Computed values

crystal; symmetry; theory; result
monoclinic AgMnCl5; Cc; r2SCAN+U+rVV10 shifted to the HSE06 gap; "computed energy difference ΔE (absorption onset minus band gap) 0.12 eV; direct absorption onset at α = 10 μm⁻¹ 1.55 eV; 589 nm absorption coefficient due to k-conserving transitions 16 per μm; limiting efficiency of a 0.5-micrometre-thick solar cell based on the direct absorption spectrum 28.0 %"
tetragonal Hf2PdAl2; P4/mbm; DFT (r2SCAN); "ħω_p (intraband, unscreened) 2.34 eV; minimum unscreened plasma energy over polarizations 2.02 eV; ħω of the lowest plasmon 16.16 eV; solar absorptance αs (opaque) 47 %; luminous transmittance of a 10 nm thick film 20 %; width of the hyperbolic region 0.00 eV"
hexagonal NH4Fe(HPO3)2; P6_3mc; r2SCAN+U+rVV10; "electron effective mass for density of states calculations 12 m_e; conduction band effective density of states Nc at 300 K 1e+21 cm^-3; E(next same-spin CB) − E(lowest CB) 0.00 eV; mh* 2.1 m_e; valence-band density-of-states effective mass 4.0 m_e; valence band effective density of states Nv at 300 K 2e+20 cm^-3"
Cs2LiTbCl6; Fm-3m; r2SCAN+rVV10; "closest Li–Cl contact distance 2.57 Å; closest Tb–Cl contact distance 2.63 Å; closest Cs–Cl contact distance 3.68 Å"
HfAu8Zn2; C2/m; DFT (r2SCAN); total DOS at the Fermi energy calculated with SOC 0.28 per eV per atom
orthorhombic Sc7Pd2TeSe; Imm2; DFT (r2SCAN); "volume-normalized absorption cross section of a small nanosphere in water (400–700 nm) 21 μm²/μm³; volume-normalized absorption cross section of a small nanosphere in water (700–1350 nm) 6.5 μm²/μm³"
monoclinic K2Cu4Sc4S9; C2/m; DFT (r2SCAN); formation energy -1.54 eV/atom
trigonal TlPbScCl6; P-31c; r2SCAN+rVV10; effective mass of electrons 8.90 m_e
monoclinic KCuScF6; C2; hybrid DFT (HSE06); computed minimum direct band gap 4.95 eV
tetragonal Cs2USCl5; I4mm; r2SCAN+U; formation energy -2.04 eV/atom
tetragonal ZrRh4Zn2Si; P4/mmm; DFT (r2SCAN); "3p orbital population per Si atom (occupied states) 2.9; silicon 3p band centre (filled states only, Fermi level at zero) -4.80 eV"
tetragonal La2Pt4Zn3Sn; P-4m2; DFT (r2SCAN); "closest Pt–Zn contact distance 2.48 Å; closest Pt–Sn contact distance 2.65 Å; closest La–Zn contact distance 3.31 Å"